Simulation summary

Crystal, Symmetry, Case, Method, Remark, Result
BaCaHf2O6, "Fm-3m, #225", -, vdW-DF-cx, doubtful, harmonic average of the effective mass of holes over crystal directions 1.212 m_e
K2PdC2, "P-3m1, #164", -0.75% biaxial strain in the (10-10) plane, WC, doubtful, harmonic average of the effective mass of holes over crystal directions 0.706 m_e
Zn6GaAl3O12, "Cm, #8", +2% biaxial strain in the (001) plane, DFT (PBEsol), -, harmonic average of the effective mass of holes over crystal directions 1.233 m_e; energy difference ΔE with respect to the unstrained lattice 5.738 meV atom⁻¹; mean in-plane normal stress in the tension-positive convention 4.559 GPa
Hf2TiSiO8, "I-4m2, #119", -, DFT (PBEsol), -, harmonic average of the effective mass of holes over crystal directions 5.385 m_e
famatinite Ga3AlAs4, -, +1% uniaxial strain along [100], DFT (PBEsol), -, "harmonic average of the effective mass of holes over crystal directions 0.107 m_e; energy difference ΔE with respect to the unstrained lattice 0.512 meV atom⁻¹; σ (uniaxial, tension positive) 0.767 GPa"
Ag2ZrWO6, "R-3, #148", -, DFT (PBEsol), -, harmonic average of the effective mass of holes over crystal directions 1.739 m_e
KSbF6, "P42/mcm, #132", at 10 GPa, revTPSS, -, harmonic average of the effective mass of holes over crystal directions 4.088 m_e
WCrO6, "Amm2, #38", -, vdW-DF-cx, -, harmonic average of the effective mass of holes over crystal directions 1.506 m_e
NaAlMo2O8, P2, -, DFT (PBE), doubtful, harmonic average of the effective mass of holes over crystal directions 2.765 m_e
Bi2GaSbTe6, -, "two-dimensional (2D) nanosheet, on the lattice of Bi2InSbTe6", r2SCAN meta-GGA, -, harmonic average of the effective mass of holes over crystal directions 0.760 m_e
In6AlGaSe8, "Amm2, #38", -, DFT (PBE), -, harmonic average of the effective mass of holes over crystal directions 0.476 m_e
Ga4AlN5, "R3m, #160", +1.12% shear strain between [1-100] and [0001], DFT (PBEsol), -, harmonic average of the effective mass of holes over crystal directions 0.450 m_e; energy difference ΔE with respect to the unstrained lattice 0.407 meV atom⁻¹; τ 1.040 GPa
Al2PAs, "P-4m2, #115", on the lattice of Ga2PAs, DFT (PBEsol), -, harmonic average of the effective mass of holes over crystal directions 0.287 m_e
Cs3KRb2Cl3Br3, "Cmm2, #35", +1.2% biaxial strain in the (010) plane, r2SCAN meta-GGA, doubtful, harmonic average of the effective mass of holes over crystal directions 1.718 m_e
Ga4Se3S, "P3m1, #156", "+2% uniaxial strain along [1-100], other dimensions held", PBE+D3(BJ), -, "harmonic average of the effective mass of holes over crystal directions 0.234 m_e; energy difference ΔE with respect to the unstrained lattice 2.438 meV atom⁻¹; σ (uniaxial, tension positive) 1.833 GPa"
InAl2P2As, "P3m1, #156", -, TPSS, -, harmonic average of the effective mass of holes over crystal directions 0.272 m_e
NaNbO3, "R3m, #160", "+1.6% uniaxial strain along [0001], other dimensions held", DFT (PBEsol), doubtful, harmonic average of the effective mass of holes over crystal directions 1.654 m_e
Sn2O3, P21/c, on the lattice of Pb2O3, r2SCAN meta-GGA, -, harmonic average of the effective mass of holes over crystal directions 1.482 m_e
CaZnO2, "P-6m2, #187", -, r2SCAN meta-GGA, -, harmonic average of the effective mass of holes over crystal directions 1.141 m_e; G_VRH 35.83 GPa; isotropic Young's modulus in the Voigt–Reuss–Hill (VRH) scheme 97.36 GPa; stiffness matrix element C11 144.9 GPa; stiffness matrix element C12 118.7 GPa
Ga5AlN6, P3m1, -1% biaxial strain in the (0001) plane, PBEsol+D3(BJ), -, harmonic average of the effective mass of holes over crystal directions 0.508 m_e
Sc2In3AlN6, "Amm2, #38", -, revTPSS, -, harmonic average of the effective mass of holes over crystal directions 1.699 m_e
Ge8SSe4Te3, "Pm, #6", -, r2SCAN meta-GGA, -, harmonic average of the effective mass of holes over crystal directions 0.261 m_e
CuBeN, P21/c, -, vdW-DF2, -, harmonic average of the effective mass of holes over crystal directions 1.317 m_e
spinel Mg2SiO4, -, -2% biaxial strain in the (001) plane, DFT (PBE), doubtful, harmonic average of the effective mass of holes over crystal directions 5.385 m_e